MN15-L run on Sc₂HfN₃ [P-3m1, no. 164], neutral Hf vacancy, 24 atoms/cell (remark: doubtful: the average over energy may be far from the value at the Fermi level itself, and can even change the other way) finished: density of states within about 0.4 eV of the Fermi level = 0.048 states/eV per atom
r²SCAN run on Zn₂GePbAs₄ [Fmm2, no. 42] finished: density of states within about 0.4 eV of the Fermi level = 0.096 states/eV per atom
GGA-PBEsol run on AuBiOS [Cmme, no. 67] finished: density of states within about 0.4 eV of the Fermi level = 0.057 states/eV per atom, shear modulus (Hill average) = 28.40 GPa, Young's modulus (Hill average) = 77.15 GPa, Poisson's ratio (Hill average) = 0.358
r²SCAN run on TaRh₂Ni [P4/mmm, no. 123], neutral Ni vacancy, 32 atoms/cell finished: density of states within about 0.4 eV of the Fermi level = 0.673 states/eV per atom
GGA-PBEsol run on InB₄Sb₅ [Cm, no. 8] finished: density of states within about 0.4 eV of the Fermi level = 0.138 states/eV per atom
r2SCAN+SOC run on Sc10Sb3Te3 [P-62m], Cl substituting for Te, 1 in 6 finished: density of states within about 0.4 eV of the Fermi level = 0.804 states/eV per atom
r²SCAN run on ordered Ba₀.₅Sr₀.₅Au₂ [P6/mmm, no. 191], neutral Sr on the Ba site, 24 atoms/cell finished: density of states within about 0.4 eV of the Fermi level = 0.325 states/eV per atom
GGA-PBEsol run on Ca₃Cu₂Ni₂As₄ [P-3m1, no. 164], Ca-site Hf (next to 6 As and 6 Cu), substituted fraction x = 1/9 finished: density of states within about 0.4 eV of the Fermi level = 0.420 states/eV per atom